{"compound": "baddeleyite-type hafnia", "system": "O-site vacancy, charge -1, spin 1/2, on the O site with 4 Hf at a mean 2.20 Å, about C1 symmetry, nucleus: Hf with 6 O at 2.08 to 2.26 Å, with the most spin", "method": "PBEsol on HSE06 geometries", "remark": "hardly checked against measurements for such a metal; the orbital term is left out, and may be large; the isotropic part lacks core polarization", "isotropic hyperfine coupling constant of ¹⁷⁷Hf [MHz]": -4.43, "axial hyperfine constant b of hafnium-177 with A∥ = a + 2b [MHz]": 6.29}